PBE gives cubic AgCuPdSn (F-43m) an enthalpy of formation of -0.13 eV/atom. r²SCAN+rVV10 gives trigonal SrGeCO (P3m1) a density of states within about 0.2 eV of the Fermi energy of 0.934 states/eV per atom and an average Fermi velocity of 2.035 10⁵ m/s.